[N12] ordered Cs0.5Rb0.5CN (Pmm2): calculated band gap = 5.26 eV
[HSE06 hybrid DFT] Y2S (P4/nmm), keeping the Sc2S lattice: calculated band gap = 0.00 eV
[HSEsol] TiZnGe (P-6m2): calculated band gap = 0.00 eV
[PBEsol+SOC] ScMnAsO (P4/nmm), (001)-plane biaxial strain: +1%: calculated band gap = 0.00 eV